Calculations on the breaking of the Si–C bond in Si(OH)3-CH2Si(OH)3 (model cluster for SiC or SiCO) by aqueous HF (3 additional explicit water molecules, 1 M etchant, associative mechanism) with ωB97M-V/SMD//B3LYP-D4 (remark: this method missed its lab check) yield a Gibbs energy barrier at 25 °C (largest rise from the reactants or any minimum reached first) of 147.8 kJ/mol, a log10 of the Eyring rate per bond in s⁻¹ (25 °C, 1 mol/L of etchant) of -13.1 and a log10 of the second-order Eyring rate constant per bond in L mol⁻¹ s⁻¹ (25 °C, dilute limit) of -13.1.

Calculations on thermal ALD of tungsten films on W(110) from W(C6H6)2, with N2H4 as the second reactant (doses: 10 Pa for 2 s then 100 Pa for 10 s, with 5 s purges) with a mean-field microkinetic model on optB88-vdW//rev-vdW-DF2 (worse than guessing on published processes) (remark: this model missed its lab check; the model has no sink for the precursor's carbon, so any that stays limits growth; saturation is unsure, as dense layers rebuild the surface; no growth of W, with solid WC favoured; that may be false, as this functional puts deposition too far uphill; the lack of growth may be false, as a ligand can't leave in the model) yield a net W growth per cycle (100 °C) of 0.00 atoms/nm².

With r²SCAN+rVV10, we obtain for a 4-atom Ir cluster on α-cristobalite SiO2(101) with 2.4 OSiMe3 and 2.4 OH per nm² (remark: this method missed its lab check; reactions weren't searched for, so a lower one may exist) an energy of a form that breaks surface bonds, relative to the lowest intact form of -2.78 eV.

With PBEsol ΔSCF on r²SCAN+rVV10 geometries, we obtain for a C atom (in a molecule with no bond to the surface; bonded to 2 H and 2 C; one of 2 alike) of intact adsorbed 3-hexyne on OH-terminated amorphous HfO2 (6.7 OH nm⁻²) (adsorption density 0.84 nm⁻²) (remark: its lab check passed, but had no case like this; one small patch, and a learned potential made the glass) a core-level C 1s binding energy (from the vacuum level of the adsorbate-free surface, calibrated to one measured line) of 290.08 eV.

Calculations on gaseous Mn(OAc)2 (name: bis(acetato)manganese) with G0W0@ωB97X-D3(BJ)//ωB97X-D3(BJ) (remark: not checked against measurements) yield a binding energy of occupied level 19 (counted from the highest, with levels of like energy grouped) of 30.2 eV and a binding energy of occupied level 20 (counted from the highest, with levels of like energy grouped) of 33.3 eV.

Calculations on a Ga atom (neighbours O at 1.82, 1.87, 1.99, 2.01 and 2.03 Å; nearest metal In at 3.12 Å; 2.8 Å from the defect) at interstitial H (charge +1; as a hydroxyl; nearest metals Zn at 2.3 Å, In at 2.4 Å, Ga at 2.6 Å, In at 2.6 Å and Ga at 2.8 Å) in amorphous In-Ga-Zn oxide (In:Ga:Zn = 1:2:1) with HSE06 on r²SCAN geometries (remark: such values missed their lab check; a learned potential made the glass) yield a quadrupole coupling C_Q of ⁷¹Ga of -21.5 MHz and a field-gradient asymmetry η of 0.56.

With HSE06 at r²SCAN's lattice, we obtain for the silicon–oxygen complex (Si_Y–O_i) in cubic yttrium(III) oxide [Ia-3] (charge -1, C1 symmetry, local vibrational mode: the 2nd highest of 5 found about its light atoms) (remark: its lab check passed, but had no case like this) a harmonic wavenumber of 896 cm-1.

With PBEsol ΔSCF on r²SCAN+rVV10 geometries, we obtain for a surface In atom (bonded to 5 O, and to F of the adsorbate; 1.2 Å below the adsorbate-free surface's top heavy atom; one of 4 alike) beside reacted MoF6 (split into F5MoO (with O from the slab, on In) and F (on In)) on clean (111) facet of bixbyite-structured In2O3 (adsorption density 0.56 nm⁻²) (remark: its lab check passed, but had no case like this; its calibration, in a metal, may not carry over; other products may be lower) a core-level In 3d5/2 binding energy (from the vacuum level of the adsorbate-free surface, calibrated to one measured line) of 449.49 eV.

With PBEsol (partly with r²SCAN force constants) + T-matrix, we obtain for a carbon interstitial defect (C_i) in cubic BN (boron nitride) [F-43m] (net charge: -1, unpaired electrons: 1) (remark: not checked against measurements; the defect's scattering is probably a little low; a charged defect's resonance can depend on the cell's size; leaves out scattering by the defect's spin or reorientation; from a small supercell, whose images affect the defect strongly) a lowest resonant phonon-scattering frequency (sharp or broad, from the scattering phase shifts) of 7.0 THz.

Calculations on a Ga atom (bonded to 4 O; 3.28 Å from the defect) at interstitial H (charge +1; as a hydroxyl; nearest metals Ga at 2.5 Å, In at 2.6 Å, Zn at 2.7 Å, In at 2.8 Å and Ga at 2.8 Å) in amorphous In-Ga-Zn oxide (In:Ga:Zn = 2:3:1) with LAK on r²SCAN geometries (remark: such values missed their lab check; a learned potential made the glass) yield a quadrupole coupling C_Q of ⁷¹Ga of -15.6 MHz.

With r²SCAN+rVV10, we obtain for polar Pca2₁ HfO2 with cation-site fractions of 6.25% Y and 6.25% V (fully relaxed at zero stress, one Hf28Y2V2O64 special quasirandom structure, uniform switching path that exchanges the polar and spacer layers) (remark: another path to the same state is lower) a volume per cation site (at the transition state) of 35.24 Å³ and a calculated band gap (at the transition state) of 2.40 eV.

Calculations on vanadium (V, which isn't a vacancy) on Mg's site in MgZn3Se4 [P-43m] (an ordered alloy, with the pure elements as reservoirs) with rev-vdW-DF2 with HSE06 band edges (remark: not checked against measurements) yield a formation energy with Fermi level in mid gap of 2.04 eV and a most stable charge with Fermi level in mid gap of 1 e.